Neutral In<sub>Pt</sub> in Pt<sub>3</sub>In<sub>8</sub>Ga (Pm-3m) (24-site supercell) was studied in GGA-PBEsol, where its DOS within ~0.4 eV of E<sub>F</sub> equals 0.311 states/eV per atom.

A neutral C interstitial in TiMo6CrN8 (P-1) (32-atom cell) was studied in HSE, where its DOS within ~0.4 eV of E<sub>F</sub> equals 0.247 states/eV per atom.

Within LDA, MgRh<sub>2</sub>Si (Fm-3m) is found to have a DOS within ~0.4 eV of E<sub>F</sub> of 0.383 states/eV per atom.

Within rev-vdW-DF2, Ge<sub>Nb</sub> in WC-type niobium nitride (1 out of 18) is found to have a DOS within ~0.4 eV of E<sub>F</sub> of 0.248 states/eV per atom.

Within LDA, a neutral Sn vacancy (next to 6 Cu and 2 Ni) in AgCuNiSn (R-3m) (32-atom cell) is found to have a DOS within ~0.4 eV of E<sub>F</sub> of 0.421 states/eV per atom.

Y3Pd12Bi (P4/mmm) was studied in AM05, where its DOS within ~0.4 eV of E<sub>F</sub> equals 0.435 states/eV per atom.

Sb<sub>Si</sub> in Ta<sub>2</sub>Co<sub>3</sub>Si (P6<sub>3</sub>/mmc) (1 out of 6) was studied in HSE, where its DOS within ~0.4 eV of E<sub>F</sub> equals 0.549 states/eV per atom.

Within r2SCAN+SOC, Pb substituting for Pt (next to 3 Al and 5 Ru) in Ru3Pt4NiAl4 (Cm) (1 in 12) is found to have a DOS within ~0.4 eV of E<sub>F</sub> of 0.682 states/eV per atom.

Within r²SCAN, Pt<sub>2</sub>CuGa (P4/mmm) is found to have a DOS within ~0.4 eV of E<sub>F</sub> of 0.222 states/eV per atom.

Neutral Va<sub>Co</sub> in HfCoAl<sub>5</sub> (P4/mmm) (28-site supercell) was studied in r²SCAN, where its DOS within ~0.4 eV of E<sub>F</sub> equals 0.338 states/eV per atom.

Within vdW-DF-cx, Fe<sub>Si</sub> (6-fold site) in Pt<sub>2</sub>Si<sub>3</sub> (P6<sub>3</sub>/mmc) (dopant: Fe, 16.7%) is found to have a DOS within ~0.4 eV of E<sub>F</sub> of 0.414 states/eV per atom, a spin polarization near E<sub>F</sub> of -4.03 %, a total spin magnetic moment of the cell of 2.867 μ_B and a largest local spin magnetic moment μ<sub>spin</sub> of 2.898 μ_B.

Zr<sub>3</sub>N<sub>2</sub>S (P6<sub>3</sub>/mmc) was studied in r²SCAN, where its DOS within ~0.4 eV of E<sub>F</sub> equals 0.291 states/eV per atom.